Calculated properties

r2SCAN run on corundum-type In2O3 in No. 167 finished: wavenumber of the most intense infrared band = 425 cm^-1, integrated molar absorption coefficient of the strongest IR band = 1543 km/mol, total IR intensity = 3400 km/mol, maximum polar-mode LO frequency ωLO = 602 cm^-1
r2SCAN+rVV10 and HSE06 run on MnBi2Se4 in No. 12 finished: wavenumber of the most intense infrared band = 108 cm^-1, integrated molar absorption coefficient of the strongest IR band = 651 km/mol, total IR intensity = 3016 km/mol, maximum polar-mode LO frequency ωLO = 228 cm^-1
r2SCAN run on BeCd2O3 in No. 36 finished: wavenumber of the most intense infrared band = 640 cm^-1, integrated molar absorption coefficient of the strongest IR band = 911 km/mol, total IR intensity = 4067 km/mol, maximum polar-mode LO frequency ωLO = 823 cm^-1
r2SCAN run on WLuO4Cl in No. 2 finished: wavenumber of the most intense infrared band = 910 cm^-1, integrated molar absorption coefficient of the strongest IR band = 1274 km/mol, total IR intensity = 4925 km/mol, maximum polar-mode LO frequency ωLO = 1008 cm^-1